Simulation summary

hexagonal lanthanum oxide, Si–Y defect pair (Si_La–Y_La), charge 0, spin 1/2, about Cs symmetry, nucleus: Si with 4 O at 1.64 to 1.68 Å, 1 Y at 3.19 Å and 2 La at 3.24 Å, part of the defect, 3.19 Å from the atom with the most spin; PBEsol on HSE06 geometries (remark: this charge is never the stable one); net spin on the atom (in its Voronoi cell): 0.004 electrons
hydroxylated m-HfO2(-111) with 2.3 terminal and 2.3 bridging OH groups per nm², band of the Si-N stretch of N bonded to two C, Hf and Si (mixed with the symmetric Si-C stretch of CH3 bonded to Si; one mode per cell) at the reacting site after the step O-H* + SiMe2(NMe2)2 → O-SiMe2(NMe2)* + HNMe2, slab model with a cell area of 1.3 nm²; rev-vdW-DF2 (remark: not checked against measurements; the product may have lower forms); infrared intensity (per cell, field normal to the surface): 11 km/mol
a-In–Ga–Zn–O with cation ratio In:Ga:Zn = 1:3:2, Zn atom (bonded to 5 O; 3.57 Å from the defect) at interstitial H (charge -1; as H on metal; nearest metals Zn at 1.6 Å, Ga at 1.9 Å, Ga at 2.7 Å, Zn at 2.7 Å and Zn at 3.6 Å); HSE06 on r2SCAN geometries (remark: such values missed their lab check; a learned potential made the glass; usually not the lowest form at this charge); quadrupole coupling C_Q of ⁶⁷Zn: -11.1 MHz
silicon, Ge–N defect pair (Ge_Si–N_i), total spin moment of 1 μB in the 0 charge state and 0 μB in the -1 charge state, with a metastable structure in the -1 charge state; DD-r2SCAN (remark: such values missed their lab check); vertical photoionization energy (electron release from charge -1): 0.33 eV; vertical emission energy if radiative (hole capture at charge -1): 0.82 eV
zircon-type hafnium silicate, F–Ti defect pair (F_O–Ti_Hf), charge 0, spin 1/2, about Cs symmetry, nucleus: Ti with 7 O at 2.01 to 2.33 Å, part of the defect and with the most spin; r2SCAN on HSE06 geometries (remark: not checked against measurements; the sign means little, as η is near 1); quadrupole coupling eQVzz/h of ⁴⁷Ti: -35.6 MHz
amorphous oxide of In and Ga in the atomic ratio 1:1, O atom (bonded to 3 Ga; 3.01 Å from the defect) at an O vacancy holding one H (charge +1; as H on metal; the missing O was bonded to 3 In and 1 Ga; nearest metals Ga at 1.9 Å, In at 2.3 Å, In at 2.6 Å, In at 2.7 Å and Ga at 3.6 Å); HSE06 on r2SCAN geometries (remark: such values missed their lab check; a learned potential made the glass); quadrupole coupling C_Q of ¹⁷O: 7.16 MHz
H-covered Ge(110), neutral In atom on Ge's site, 1.36 nm² cell; r2SCAN+rVV10; mean length of the In atom's bonds to the host (in the top atomic layer): 2.63 Å; mean length of the In atom's bonds to the host (in the second atomic layer): 2.59 Å; mean length of the In atom's bonds to the host (in the third atomic layer): 2.56 Å; mean length of the In atom's bonds to the host (in the fourth atomic layer): 2.56 Å; mean length of the In atom's bonds to the host (in the sixth atomic layer): 2.56 Å; mean length of the In atom's bonds to the host (in the top atomic layer, without that site's H): 2.56 Å
Si0.5Ge0.5 biaxially strained to match the underlying Si(001) substrate, Ge atom (bonded to 1 Si at 2.40 Å and 2 Ge at 2.44 to 2.58 Å; 2.1 Å from the defect's centre; 6.4 Å into the Si0.5Ge0.5 from the interface) at a Si vacancy (charge 0; 4.9 Å into the Si0.5Ge0.5 from the interface) in a stack; r2SCAN ΔSCF on HSE06 geometries (remark: atoms' shifts narrowly missed their lab check; one small model of the interface); core-level Ge 2p binding-energy shift (relative to the same atom without the defect): -0.19 eV